At the r²SCAN+rVV10 level, the point defect V_Se⁰ (site 1 of 4) in Hf₃S₂Se₆Zr (space group Cm) (36-atom supercell, referenced to the pure elements) (remark: doubtful: it includes the strain energy of another functional's geometry) shows a defect formation enthalpy ΔHf of 3.64 eV.

At the PBEsol level, the point defect V_Ge⁰ (site 4 of 6) in ordered Sn₀.₄₃₇₅Ge₀.₃₇₅Si₀.₁₈₇₅ (space group Pm) (32-atom supercell, referenced to the pure elements) shows a defect formation enthalpy ΔHf of 0.47 eV.

At the HSE06 level, the point defect V_O⁰ (next to 1 Ni and 1 Sb) in Ba₃NiO₉Sb₂ (space group P3̄m1) (30-atom supercell, referenced to the pure elements) (remark: doubtful: it includes the strain energy of another functional's geometry) shows a defect formation enthalpy ΔHf of 3.08 eV.

According to r²SCAN+D3(BJ), the point defect Pᵢ⁰ in Ba₃Bi₂Na₃P (space group P31m) (27-atom supercell, referenced to the pure elements) has a defect formation enthalpy ΔHf of 0.22 eV.

At the PBEsol level, the point defect V_O⁰ (site 6 of 6) in CdO₆Zn₅ (space group Cm) (24-atom supercell, referenced to the pure elements) shows a defect formation enthalpy ΔHf of 4.01 eV.

At the PBEsol level, the point defect Seᵢ⁰ in ordered ReSe₀.₅Te₁.₅ (space group P1̄) (36-atom supercell, referenced to the pure elements) (remark: doubtful: it includes the strain energy of another functional's geometry) shows a defect formation enthalpy ΔHf of 1.59 eV.

At the r²SCAN+D3(BJ)-ATM level, the point defect V_Ga⁰ in GaLaNPd (space group P4/nmm) (32-atom supercell, referenced to the pure elements) shows a defect formation enthalpy ΔHf of 2.10 eV.

At the PBEsol level, a neutral Cu vacancy in Hf3AuCu2Zn3 (space group P31m) (27-atom cell, from the pure elements) shows a defect formation enthalpy ΔHf of 1.88 eV.

At the PBEsol level, a neutral Ca vacancy (14-fold site) in Ca2Ir2GeSi (space group P4mm) (24-atom cell, from the pure elements) shows a defect formation enthalpy ΔHf of 2.22 eV.

At the MACE-MPA-0 (machine-learned potential) level, the point defect Asᵢ⁰ in AsI₆MnTl (space group P312) (27-atom supercell, referenced to the pure elements) shows a defect formation enthalpy ΔHf of 0.88 eV.

According to r²SCAN, a neutral N-on-C antisite in Zr7C2N5 (space group C2/m) (42-atom cell, from the pure elements) has a defect formation enthalpy ΔHf of -1.80 eV.

At the LDA level, the point defect V_Se⁰ (site 2 of 6) in ordered HfSe₁.₅Te₀.₅ (space group Cm) (36-atom supercell, referenced to the pure elements) (remark: doubtful: it includes the strain energy of another functional's geometry) shows a defect formation enthalpy ΔHf of 3.51 eV.